When Mg3Zn3SSe5 (Cm) (2 + 2 superlattice) is calculated with r2SCAN, the mean distance from Zn to its 4 nearest neighbours is 2.464 Å and the mean distance from Mg to its 4 nearest neighbours is 2.524 Å.